DFT results

- diamond cubic Si, Va_{Si}–Hᵢ, charge -1, spin 1, about C3v symmetry, nucleus: Si with 4 Si at 2.36 to 2.37 Å, 2.37 Å from the atom with the most spin, mean of 6 alike: PBEsol on HSE06 geometries (remark: the ground state is unsure) net spin on the atom (in its Voronoi cell) 0.047 electrons